wurtzite ZnO [P63mc], interstitial H
functional: the study of a defect in DD-RSH-CAM (with r2SCAN's lattice and size correction)
formation energy of interstitial H⁺ at the valence-band top, from H2 gas, by DD-RSH-CAM: -1.89 eV

HgCd4S5 [R3m, #160], H at an interstitial site
functional: the study of a defect in DD-RSH-CAM (with r2SCAN+rVV10's lattice and size correction)
formation energy of interstitial H⁺ at the valence-band top, from H2 gas, by DD-RSH-CAM: -0.33 eV

Bi2Se3 [C2/m, #12], H at an interstitial site
functional: the study of a defect in DD-RSH-CAM (with r2SCAN+rVV10's lattice and size correction)
formation energy of interstitial H⁺ at the valence-band top, from H2 gas, by DD-RSH-CAM: 0.04 eV